Simulation summary

Formula & System & Method & Remark & Mean static permittivity & Static permittivity along a & Static permittivity along b & Static permittivity along c \\
\hline
anatase TiO2:La,Sb (1 La and 1 Sb at Ti sites, 16-formula-unit cell) & most stable configuration found, cell and ions fully relaxed, P1 symmetry, ideal anatase axes (a ≤ b), single-domain response at fixed strain, T = 0 K & r2SCAN+rVV10 with PBEsol's Born charges and ε∞ & this method missed its lab check; functionals give different space groups; the cell is polar, so this may be a frozen ferroelectric's response & 39.2 & 38.2 & 55.1 & 24.4 \\